Task: estimate the r2SCAN meta-GGA result for the Zr-Ru-In compound Zr3Ru4In (space group R-3m).
Answer: L* value 77, CIELAB a* (+ red, − green) -1, CIELAB b* -2 and metric chroma C*_ab 2

Q: What does r2SCAN+rVV10 give for Ba6RhAs2Cl3 (space group C2/m)?
A: The m_e* at 8° from [101] is 2.2 m_e, the m_e* at 8° from [10−1] is 3.3 m_e and the electron m* (∥ b) is 6.3 m_e.